Relaxed structures from a DFT study of the reaction Ru(Me-amd)2(CO)2* → Ru(CH3NC(CH3)NCH2)(Me-amd)(CO)2* + H* on Ru(10-15) precovered with 5.9 CH3 per nm²

They can include metastable forms and reference structures, such as a clean host or a free molecule. Learned potentials proposed many of the starting structures, and made any amorphous part.

A slab (C10H30Ru100), relaxed in rev-vdW-DF2 with the first 50 atoms held:
140
Lattice="14.2115 0 0 -6.4626 11.9131 0 0 0 25" pbc="T T F"
Ru 7.378 0.919 6
Ru 6.086 3.301 6
Ru 4.793 5.684 6
Ru 3.501 8.067 6
Ru 2.208 10.449 6
Ru 0.273 0.148 6.134
Ru -1.02 2.53 6.134
Ru -2.312 4.913 6.134
Ru -3.605 7.296 6.134
Ru -4.897 9.678 6.134
Ru 4.793 1.058 6.803
Ru 3.501 3.441 6.803
Ru 2.208 5.824 6.803
Ru 0.916 8.206 6.803
Ru -0.377 10.589 6.803
Ru 11.899 0.287 6.937
Ru 10.607 2.67 6.937
Ru 9.314 5.053 6.937
Ru 8.022 7.435 6.937
Ru 6.729 9.818 6.937
Ru 2.208 1.198 7.607
Ru 0.916 3.581 7.607
Ru -0.377 5.963 7.607
Ru -1.669 8.346 7.607
Ru -2.962 10.729 7.607
Ru 9.314 0.427 7.741
Ru 8.022 2.81 7.741
Ru 6.729 5.192 7.741
Ru 5.437 7.575 7.741
Ru 4.144 9.957 7.741
Ru -0.377 1.338 8.411
Ru -1.669 3.72 8.411
Ru -2.962 6.103 8.411
Ru -4.254 8.485 8.411
Ru -5.547 10.868 8.411
Ru 6.729 0.567 8.544
Ru 5.437 2.949 8.544
Ru 4.144 5.332 8.544
Ru 2.852 7.714 8.544
Ru 1.559 10.097 8.544
Ru 11.25 1.477 9.214
Ru 9.957 3.86 9.214
Ru 8.665 6.242 9.214
Ru 7.372 8.625 9.214
Ru 6.08 11.008 9.214
Ru 4.144 0.706 9.348
Ru 2.852 3.089 9.348
Ru 1.559 5.471 9.348
Ru 0.267 7.854 9.348
Ru -1.026 10.237 9.348
Ru 8.669 1.615 10.007
Ru 7.385 4.004 10.02
Ru 6.091 6.385 10.009
Ru 4.795 8.76 10.015
Ru 3.499 11.15 10.01
Ru 1.561 0.843 10.121
Ru 0.276 3.226 10.136
Ru -1.016 5.602 10.122
Ru -2.306 8.007 10.118
Ru -3.613 10.392 10.114
Ru 6.092 1.752 10.787
Ru 4.79 4.14 10.787
Ru 3.479 6.505 10.798
Ru 2.178 8.889 10.787
Ru 0.904 11.304 10.77
Ru 13.192 0.957 10.922
Ru 11.874 3.372 10.92
Ru 10.572 5.729 10.93
Ru 9.297 8.125 10.907
Ru 8.004 10.528 10.917
Ru 3.478 1.886 11.624
Ru 2.156 4.288 11.637
Ru 0.873 6.639 11.612
Ru -0.374 9.035 11.616
Ru -1.678 11.411 11.625
Ru 10.574 1.125 11.717
Ru 6.717 8.255 11.723
Ru 9.278 3.478 11.757
Ru 7.995 5.876 11.754
Ru 5.4 10.63 11.76
Ru 0.897 2.013 12.329
Ru -1.734 6.825 12.318
Ru -3.023 9.143 12.337
Ru 6.711 3.625 12.449
Ru -0.448 4.354 12.377
Ru -4.258 11.573 12.398
Ru 7.973 1.237 12.466
Ru 5.394 6.016 12.498
Ru 4.063 8.447 12.467
Ru 2.82 10.772 12.471
Ru 12.549 2.096 13.058
Ru 11.302 4.541 13.106
Ru 9.967 6.956 13.065
Ru 8.6 9.351 13.072
Ru 4.159 3.731 13.23
Ru 0.289 10.946 13.239
Ru 5.465 1.41 13.262
Ru 2.962 6.179 13.292
Ru 7.478 11.766 13.267
Ru 1.511 8.546 13.351
C 4.45 10.165 13.914
H 5.423 10.694 14.019
C -2.578 7.989 14.251
C 2.89 0.003 14.401
H 3.973 0.286 14.431
H -0.272 4.63 14.447
H 5.748 6.278 14.439
H 3.694 10.839 14.41
H -1.574 7.556 14.461
H -2.486 9.075 14.503
H 4.517 9.246 14.542
C -1.388 4.721 14.635
C 4.628 6.306 14.714
H 2.321 0.82 14.874
H 1.849 5.886 14.892
C 1.614 7.012 14.924
C 7.906 10.332 14.939
C 13.096 0.996 14.971
H 12.395 1.906 14.993
C 5.189 2.925 14.968
H -3.292 7.55 14.997
H 8.576 9.384 15.003
H -3.652 11.005 15.015
H 5.752 1.935 15.144
H -1.504 5.701 15.118
H 0.523 6.98 15.083
C 0.98 9.812 15.07
H 0.672 10.929 15.138
H 4.524 7.28 15.217
H 5.918 3.665 15.332
H -1.596 3.936 15.378
H 6.957 10.008 15.391
H 12.492 0.256 15.517
H 4.532 5.504 15.459
H -0.257 1.304 15.587
H 1.926 9.831 15.633
H -5.774 11.008 15.623
H 4.322 2.864 15.653
H 0.212 9.283 15.655
H 2.113 7.402 15.823
